Simulation summary

[r²SCAN] In6MoO12 (0001) surface (space group R-3): surface energy γ = 0.7 J/m^2
[r2SCAN+rVV10] SnSbTe3 (space group R3m): shear elastic modulus = 10 GPa, Young's modulus (Y) = 26 GPa